Computed values

We ran r²SCAN on a neutral vacancy on the Co sublattice (V_Co) in Co2AuS4 (I4_1/amd, #141) (28-site supercell) and found that its DOS near E_F (about ±0.4 eV) is 0.504 states/eV per atom.
When a neutral vacancy on the As sublattice (V_As) (site 3 of 3) in La2AgCu3As4 (P-4m2, #115) (30-site supercell) is calculated with HSEsol, the DOS near E_F (about ±0.4 eV) is 0.210 states/eV per atom.
We ran HSE12s on Fe4Co4Ni5 (I4/m, #87) and found that its DOS near E_F (about ±0.4 eV) is 0.257 states/eV per atom, its degree of spin polarisation around E_F is -21.74 % and its largest atomic spin magnetic moment is 3.478 μB.
We ran rVV10 on Se-site As (As_Se) (site 3 of 3) in TaPtSSe3 (P3m1, #156) (substitution level 1/12) and found that its DOS near E_F (about ±0.4 eV) is 0.517 states/eV per atom.
We ran r²SCAN on Ag substituting for Cu in RhPtCuAl (F-43m) (1 in 8) and found that its DOS near E_F (about ±0.4 eV) is 0.392 states/eV per atom.
We ran rev-vdW-DF2 on AlGaIn6N6As2 (Cm) and found that its DOS near E_F (about ±0.4 eV) is 0.109 states/eV per atom and its ΔH_mix relative to AlIn3N3As (Pm) and GaIn3N3As (Pm) is -0.251 meV/atom.
We ran GGA-PBEsol on a neutral Al vacancy (site 2 of 3) in Ni2AgAl3 (P3m1) (24-atom cell) and found that its DOS near E_F (about ±0.4 eV) is 0.558 states/eV per atom.
We ran LDA on As-site Se (Se_As) in InGaAsSb (P4mm, #99) (substitution level 1/8) and found that its DOS near E_F (about ±0.4 eV) is 0.385 states/eV per atom.
We ran HSE06 on beta-Sn (I4_1/amd, #141) (remark: doubtful: the k-mesh, or the interpolation on it, may be too coarse) and found that its DOS near E_F (about ±0.4 eV) is 0.416 states/eV per atom.
We ran r²SCAN+SOC on P-site C (C_P) in Mg2Cu3P (P6_3/mmc, #194) (substitution level 1/6) and found that its DOS near E_F (about ±0.4 eV) is 0.201 states/eV per atom.
When Ti5WMn4 (P4/mmm, #123) is calculated with GGA-PBEsol, the DOS near E_F (about ±0.4 eV) is 1.220 states/eV per atom.
When N-site Br (Br_N) in hexagonal Co3N (substitution level 1/6) is calculated with HISS, the DOS near E_F (about ±0.4 eV) is 0.103 states/eV per atom, the degree of spin polarisation around E_F is 79.17 %, the total spin magnetic moment of the cell is 36 μB and the largest atomic spin magnetic moment is 2.356 μB.